the study of a defect (r²SCAN, against HSE06's band edges) predicts that interstitial F in pyrochlore Sc2Si2O7 (space group Fd-3m) has a mid-gap defect formation energy in the most favourable chemical-potential limit of 3.44 eV and a midgap interstitial formation energy E$_{form}$ relative to the elemental phase of 0.35 eV.

the study of a defect (r²SCAN, against HSE06's band edges, with one trapped carrier's self-interaction removed) predicts that Pb$_\text{Ge}$ in Ca$_{5}$Ge$_{3}$O$_{11}$ (space group P$\bar{1}$) has a mid-gap defect formation energy in the most favourable chemical-potential limit of 1.28 eV.

the study of a defect (r²SCAN, against HSE06's band edges) predicts that interstitial Na in Ag2HgSiTe4 (space group I-42m) has a mid-gap defect formation energy in the most favourable chemical-potential limit of 0.71 eV and a midgap interstitial formation energy E$_{form}$ relative to the elemental phase of -1.20 eV.

the study of a defect (r²SCAN, against HSE06's band edges) gives Mn$_\text{Ge}$ in Ba$_{5}$Ge$_{2}$N$_{6}$ (space group C2/c) a mid-gap defect formation energy in the most favourable chemical-potential limit of 0.00 eV and a formation energy of the defect on its preferred site (Fermi level at midgap, most favourable chemical potentials) of 0.00 eV.

the study of a defect (r²SCAN, against HSE06's band edges) predicts that Cu$_\text{i}$ in Ag$_{2}$ZnIn$_{2}$S$_{5}$ (space group Cm) has a mid-gap defect formation energy in the most favourable chemical-potential limit of 0.70 eV and a midgap interstitial formation energy E$_{form}$ relative to the elemental phase of 0.45 eV.

the study of a defect (r²SCAN, against HSE06's band edges) predicts that interstitial F in BaTiO3 (space group Amm2) has a mid-gap defect formation energy in the most favourable chemical-potential limit of 2.97 eV and a midgap interstitial formation energy E$_{form}$ relative to the elemental phase of -0.40 eV.

the study of a defect (r²SCAN, against HSE06's band edges, with one trapped carrier's self-interaction removed) predicts that F$_\text{i}$ in Gd2S3-type Y$_{2}$O$_{3}$ has a mid-gap defect formation energy in the most favourable chemical-potential limit of 1.82 eV and a fluorine interstitial defect formation energy relative to the pure element, with the Fermi level at midgap of -1.93 eV.

the study of a defect (r²SCAN, against HSE06's band edges) predicts that Cu$_\text{Bi}$ in Bi$_{3}$ScS$_{6}$ (space group R$\bar{3}$) has a mid-gap defect formation energy in the most favourable chemical-potential limit of 0.75 eV.

the study of a defect (r²SCAN+rVV10, against HSE06's band edges) predicts that Ni on In's site in In2SnTe (space group I-42d) has a mid-gap defect formation energy in the most favourable chemical-potential limit of 2.05 eV.

the study of a defect (r²SCAN, against HSE06's band edges) predicts that Cr$_\text{Ga}$ in Ag$_{2}$Ga$_{2}$SeS$_{3}$ (space group C2) has a mid-gap defect formation energy in the most favourable chemical-potential limit of 1.23 eV and a formation energy of the defect on its preferred site (Fermi level at midgap, most favourable chemical potentials) of 1.23 eV.

the study of a defect (r²SCAN+rVV10, against HSE06's band edges) predicts that Al$_\text{Sn}$ in MgSnAsP (space group I2$_{1}$2$_{1}$2$_{1}$) has a mid-gap defect formation energy in the most favourable chemical-potential limit of 0.66 eV.

the study of a defect (r²SCAN+rVV10, against HSE06's band edges) predicts that Cu$_\text{i}$ in Cu$_{2}$MgSnTe$_{4}$ (space group I$\bar{4}$2m) has a mid-gap defect formation energy in the most favourable chemical-potential limit of 0.98 eV and a midgap interstitial formation energy E$_{form}$ relative to the elemental phase of 0.98 eV.

the study of a defect (r²SCAN+rVV10, against HSE06's band edges) predicts that interstitial Pt in GaGe2Sb (space group I-42d) has a mid-gap defect formation energy in the most favourable chemical-potential limit of 2.43 eV.

the study of a defect (r²SCAN, against HSE06's band edges) gives Li$_\text{i}$ in ordered Ba$_{0.5}$Sr$_{0.5}$O (space group R$\bar{3}$m) a mid-gap defect formation energy in the most favourable chemical-potential limit of -0.39 eV and a midgap interstitial formation energy E$_{form}$ relative to the elemental phase of -0.64 eV.

the study of a defect (r²SCAN+rVV10, against HSE06's band edges, with one trapped carrier's self-interaction removed) gives Mg$_\text{Er}$ in RbErZnSe$_{3}$ (space group Cmcm) a mid-gap defect formation energy in the most favourable chemical-potential limit of -0.33 eV.

the study of a defect (r²SCAN, against HSE06's band edges) predicts that interstitial Zn in Ca2MgO3 (space group P-3m1) has a mid-gap defect formation energy in the most favourable chemical-potential limit of 3.39 eV and a midgap interstitial formation energy E$_{form}$ relative to the elemental phase of 3.39 eV.